[DFT (r2SCAN)] Ca2PdPt4Ge3 (space group P-4m2): shortest Pt–Ge bond length = 2.38 Å, shortest Pd–Pt bond length = 2.65 Å, shortest Ca–Pt bond length = 3.06 Å
[DFT (r2SCAN)] CaZn2(OH)6·2H2O (space group P21/c): shortest O–H bond length = 0.96 Å, shortest Zn–O bond length = 1.94 Å, shortest Ca–O bond length = 2.33 Å
[DFT (r2SCAN)] LaPtSn (space group P-62m): shortest Pt–Sn bond length = 2.84 Å, shortest La–Pt bond length = 3.13 Å
[DFT (r2SCAN)] ScCo2RhB (space group P4/mmm): shortest Co–B bond length = 1.95 Å, shortest Rh–B bond length = 2.03 Å, shortest Sc–Rh bond length = 2.75 Å